Calculated properties

- hexagonal SrGa2 in P6/mmm, no. 191, ε_[1-100] = -3%, uniaxial: DFT (PBEsol) density of states within about 0.2 eV of the Fermi level 0.428 states/eV per atom, mean Fermi velocity 5.744 10⁵ m/s, uniaxial stress, positive in tension -3.726 GPa
- tetragonal K2MnCoF6 in P4/mmm, no. 123: DFT (LDA) (remark: not the ground state) density of states within about 0.2 eV of the Fermi level 0.547 states/eV per atom, spin polarisation near the Fermi level -71.27 %, largest spin moment on one atom 4.410 μB
- tetragonal ordered In0.5Ga0.5Bi in P-4m2, no. 115: DFT (PBE) (remark: doubtful) density of states within about 0.2 eV of the Fermi level 0.243 states/eV per atom
- MnS in P63/mmc, at 7.5 GPa: DFT (r2SCAN) density of states within about 0.2 eV of the Fermi level 0.121 states/eV per atom, largest spin moment on one atom 3.357 μB; vs expt.: MnS (α, Fm-3m) at ambient pressure: ordered moment = 5 μB (for Mn, 4.2 K)
- MoVC2 in Pmma: DFT (PBEsol) density of states within about 0.2 eV of the Fermi level 0.619 states/eV per atom
- tetragonal Ru2Cu in I4/mcm, no. 140: DFT (LDA) density of states within about 0.2 eV of the Fermi level 1.090 states/eV per atom
- hexagonal Cr6GaBi in P-6m2, no. 187: r²SCAN+rVV10 density of states within about 0.2 eV of the Fermi level 0.846 states/eV per atom, spin polarisation near the Fermi level 47.26 %, largest spin moment on one atom 1.035 μB
- monoclinic Ti3Ni3Al2 in Pm, no. 6, ε_biax = +1% in the (001) plane: DFT (LDA) density of states within about 0.2 eV of the Fermi level 0.908 states/eV per atom
- trigonal In2NSb in P3m1, no. 156: optB88-vdW density of states within about 0.2 eV of the Fermi level 0.349 states/eV per atom
- WS2, ultrathin sheet: DFT (PBE) density of states within about 0.2 eV of the Fermi level 0.403 states/eV per atom, mean in-plane Young's modulus of the sheet 101.6 N/m
- MnFe3 in P4/mmm: DFT (r2SCAN) density of states within about 0.2 eV of the Fermi level 0.607 states/eV per atom, mean Fermi velocity 3.130 10⁵ m/s, spin polarisation near the Fermi level 29.29 %, largest spin moment on one atom 2.570 μB
- PtAuNi2Si2 in P3m1: DFT (PBEsol) density of states within about 0.2 eV of the Fermi level 0.353 states/eV per atom
- orthorhombic NiFe in Pmm2, no. 25: DFT (r2SCAN) density of states within about 0.2 eV of the Fermi level 0.657 states/eV per atom, spin polarisation near the Fermi level -58.63 %, largest spin moment on one atom 2.946 μB; vs expt.: Fe0.5Ni0.5 (alloy, Fm-3m): ordered moment = 2.54 μB (single crystal, for Fe, 300 K, disordered, neutron scattering)
- cubic Fe4N in Pm-3m, no. 221: DFT (PBE) density of states within about 0.2 eV of the Fermi level 1.065 states/eV per atom, spin polarisation near the Fermi level -42.56 %, largest spin moment on one atom 2.913 μB; vs expt.: ordered moment = 2.98 μB (E2_1 cubic, for Fe, 1a site)
- tetragonal Fe3Pt2Co3 in P-4m2, no. 115, ε_biax = +0.5% in the (001) plane: DFT (PBE) density of states within about 0.2 eV of the Fermi level 0.986 states/eV per atom, spin polarisation near the Fermi level -61.81 %, largest spin moment on one atom 2.797 μB, energy relative to the unstrained cell 0.362 meV/atom, mean in-plane stress, positive in tension 1.126 GPa
- Nb2VN3 in P-6m2, at 4 GPa: LAK density of states within about 0.2 eV of the Fermi level 0.093 states/eV per atom